Formula & Symmetry & experiment & Theory & Calculated band gap [eV] \\
\hline
HfZrTi2O8 & C222 & - & PBEsol & 2.30 \\
HfSiO4 & F-43m & HfSiO4 (amorphous): band gap = 6.0 eV & PBE+U & 5.14 \\